| formula | space group | system | method | remark | equilibrium vacancy-mechanism diffusion activation energy Q, measured from its lowest-energy site [eV] |
|---|---|---|---|---|---|
| Re | P63/mmc | dissolved Al | r2SCAN | this method missed its lab check on differences between solutes | 4.79 |
| Ru | P6₃/mmc | Ni solute | PBEsol on r2SCAN geometries | the same calculation in r2SCAN missed its lab check on differences between solutes | 5.00 |
| W | Im-3m | dissolved Ag | RPBE on r2SCAN geometries | the same calculation in r2SCAN missed its lab check on differences between solutes | 4.38 |
| Ir | Fm3̄m | Mo solute | PBEsol on r2SCAN geometries | the same calculation in r2SCAN missed its lab check on differences between solutes; this route is in doubt | 4.91 |
| Ta | Im-3m | dissolved Ag | RPBE on r2SCAN geometries | the same calculation in r2SCAN missed its lab check on differences between solutes | 3.64 |
| Cu | Fm3̄m | Co solute | optB86b-vdW on r2SCAN geometries | the same calculation in r2SCAN missed its lab check on differences between solutes | 2.04 |
| Mo | Im3̄m | Fe solute | optB86b-vdW on r2SCAN geometries | the same calculation in r2SCAN missed its lab check on differences between solutes | 3.88 |